Within DFT (PBE), a 2D slab of Mg3CuCl8 (ε_biax = +1.6% in plane) is found to have a workfunction of 6.91 eV. Nb3W4Mo in Cmm2 (biaxial ε_∥ = +2%, (001) plane) was studied in vdW-DF, where its DOS near E_F (about ±0.2 eV) equals 0.664 states/eV per atom, its energy difference ΔE with respect to the unstrained lattice equals 14.80 meV/atom and its mean in-plane normal stress in the tension-positive convention equals 6.434 GPa.